r2SCAN on HSE06 geometries run on rutile germanium(IV) oxide, Cd incorporated on the Ge sublattice, charge -1, spin 1/2, about D2h symmetry, nucleus: Ge with 6 O at 1.79 to 1.93 Å, 3.48 Å from the atom with the most spin, mean of 4 alike (remark: the isotropic part lacks core polarization) finished: ⁷³Ge Fermi contact hyperfine interaction = 0.71 MHz, ⁷³Ge axial hyperfine parameter b (defined by A∥ = a + 2b) = -0.04 MHz
r2SCAN on HSE06 geometries run on beta-trisilicon tetranitride (space group P6₃/m), Hf incorporated on the Si sublattice next to Ge incorporated on the Si sublattice, charge -1, spin 1/2, about C1 symmetry, nucleus: Ge with 4 N at 1.79 to 1.83 Å, part of the defect, 3.33 Å from the atom with the most spin (remark: this charge is never the stable one; the isotropic part lacks core polarization) finished: ⁷³Ge Fermi contact hyperfine interaction = -0.10 MHz, ⁷³Ge axial hyperfine parameter b (defined by A∥ = a + 2b) = -0.13 MHz
PBEsol on HSE06 geometries run on wurtzite AlN (space group P63mc), Ge on Al's site next to S on N's site, charge -1, spin 1/2, about Cs symmetry, nucleus: Ge with 2 N at 2.00 Å, 1 S at 2.52 Å and 2 Al at 2.58 Å, part of the defect and with the most spin (remark: the isotropic part lacks core polarization) finished: ⁷³Ge Fermi contact hyperfine interaction = -72.7 MHz, ⁷³Ge axial hyperfine parameter b (defined by A∥ = a + 2b) = -25.3 MHz
HSE06 run on germanium (Ge), As–vacancy pair, at the measured lattice, charge -2, spin 1/2, about Cs symmetry, nucleus: Ge with 4 Ge at 2.46 to 2.51 Å, 4.45 Å from the atom with the most spin, mean of 2 alike (remark: probably depends on the cell's size; sensitive to the k-mesh; the isotropic part lacks core polarization) finished: ⁷³Ge Fermi contact hyperfine interaction = -6.58 MHz, ⁷³Ge axial hyperfine parameter b (defined by A∥ = a + 2b) = -0.83 MHz
DD-PBE0 on HSE06 geometries run on zinc-blende SiGe, Fe incorporated on the Si sublattice, an ordered alloy, charge -2, spin 2, about Td symmetry, nucleus: Ge with 4 Si at 2.39 to 2.40 Å, 6.06 Å from the atom with the most spin, mean of 12 alike (remark: the isotropic part lacks core polarization) finished: ⁷³Ge Fermi contact hyperfine interaction = -0.79 MHz, ⁷³Ge axial hyperfine parameter b (defined by A∥ = a + 2b) = -0.29 MHz
HSE06 run on α-aluminum(III) oxide (space group R3̄c), Ge incorporated on the Al sublattice next to Ge incorporated on the Al sublattice, charge -1, spin 1/2, about C1 symmetry, nucleus: Ge with 6 O at 1.90 to 2.14 Å, part of the defect and with the most spin (remark: this charge is never the stable one; the isotropic part lacks core polarization) finished: ⁷³Ge Fermi contact hyperfine interaction = -1513 MHz, ⁷³Ge axial hyperfine parameter b (defined by A∥ = a + 2b) = -2.97 MHz
DD-PBE0 on HSE06 geometries run on beta-gallium sesquioxide (space group C2/m), Ge incorporated on the Ga sublattice next to Be incorporated on the Ga sublattice, charge +1, spin 1/2, on the Ga site with 4 O at a mean 1.84 Å and the Ga site with 4 O at a mean 1.84 Å, about C1 symmetry, nucleus: Ge with 4 O at 1.76 to 1.78 Å, part of the defect, 3.35 Å from the atom with the most spin (remark: the isotropic part lacks core polarization) finished: ⁷³Ge Fermi contact hyperfine interaction = 0.25 MHz, ⁷³Ge axial hyperfine parameter b (defined by A∥ = a + 2b) = -0.06 MHz